First-principles data

## 4-atom Ti nanocluster on ML h-BN, unreacted with the surface
HSE06+D3(BJ)//r2SCAN+rVV10 results
remark: the same calculation in r2SCAN+rVV10 missed its lab check
energy of the heaped or upright form less the flat-lying form: 0.29 eV

## 3-atom tungsten nucleus on the clean α-Al2O3(0001) surface, unreacted with the surface
r2SCAN+rVV10 results
remark: this method missed its lab check; the flat form isn't level
energy of the heaped or upright form less the flat-lying form: 0.40 eV

## a 2-atom Au cluster on Cu(100), unreacted with the surface
DFT-PBEsol results
remark: the same calculation in r2SCAN+rVV10 missed its lab check
energy of the heaped or upright form less the flat-lying form: 1.81 eV

## Au_5 cluster adsorbed on Ta(110), unreacted with the surface
r2SCAN+rVV10 results
remark: this method missed its lab check
energy of the heaped or upright form less the flat-lying form: 1.66 eV

## Ag_6 cluster on bare TaN(100) with a distorted cubic structure of the substrate, unreacted with the surface
r2SCAN+rVV10 results
remark: this method missed its lab check; the slab's magnetism may be an artefact; a soft, vacancy-free slab, unlike the real crystal
energy of the heaped or upright form less the flat-lying form: 0.53 eV

## a 4-atom Ni cluster on bare β-Si3N4(0001), unreacted with the surface
rev-vdW-DF2 results
remark: the same calculation in r2SCAN+rVV10 missed its lab check; an atom lies within the surface; the surface is metastable, as it has a lower form
energy of the heaped or upright form less the flat-lying form: 1.10 eV

## 6-atom gold nucleus on the clean MgO(100) surface, unreacted with the surface
HSE06+D3(BJ)//r2SCAN+rVV10 results
remark: the same calculation in r2SCAN+rVV10 missed its lab check; a larger cell may hold a lower, longer shape; the flat form isn't level
energy of the heaped or upright form less the flat-lying form: 0.15 eV

## 3-atom tin nucleus on the clean AlN(10-10) surface, unreacted with the surface
DFT-PBEsol results
remark: the same calculation in r2SCAN+rVV10 missed its lab check
energy of the heaped or upright form less the flat-lying form: 1.21 eV

## a 5-atom Al cluster on Mo(110), unreacted with the surface
RPBE results
remark: the same calculation in r2SCAN+rVV10 missed its lab check
energy of the heaped or upright form less the flat-lying form: 0.75 eV

## cluster of 2 Ta atoms on α-cristobalite SiO2(101) with 4.9 surface F per nm², unreacted with the surface
rev-vdW-DF2 results
remark: the same calculation in r2SCAN+rVV10 missed its lab check; an atom lies within the surface; rests on an intact structure that is metastable against reacting with the surface; the program warned about an electronic state
energy of the heaped or upright form less the flat-lying form: 1.16 eV

## 6-atom Mo cluster on bare C54-TiSi2(001), unreacted with the surface
DFT-PBEsol results
remark: the same calculation in r2SCAN+rVV10 missed its lab check; rests on an intact structure that is metastable against reacting with the surface; the thin slab distorts; the surface is metastable, as it has a lower form
energy of the heaped or upright form less the flat-lying form: -0.12 eV

## Cu_4/ML-WS2 (ML = monolayer), unreacted with the surface
r2SCAN+rVV10 results
remark: this method missed its lab check
energy of the heaped or upright form less the flat-lying form: 0.08 eV

## 5-atom Mg cluster on H-passivated Si(111) with one H per surface Si atom, unreacted with the surface
r2SCAN+rVV10 results
remark: this method missed its lab check; a larger cell may hold a lower, longer shape; rests on an intact structure that is metastable against reacting with the surface; the flat form may be barely stable, or a saddle
energy of the heaped or upright form less the flat-lying form: -0.22 eV

## In_4 cluster on the bare TiN(111) surface with Ti as the outermost layer, unreacted with the surface
RPBE results
remark: the same calculation in r2SCAN+rVV10 missed its lab check; a larger cell may hold a lower, longer shape; the slab's magnetism may be an artefact
energy of the heaped or upright form less the flat-lying form: 0.86 eV

## Al_6/ML-MoS2 (ML = monolayer), unreacted with the surface
r2SCAN+rVV10 results
remark: this method missed its lab check; a larger cell may hold a lower, longer shape
energy of the heaped or upright form less the flat-lying form: -0.60 eV

## Rh_5 cluster adsorbed on Pt(111), unreacted with the surface
DFT-PBEsol results
remark: the same calculation in r2SCAN+rVV10 missed its lab check
energy of the heaped or upright form less the flat-lying form: 0.72 eV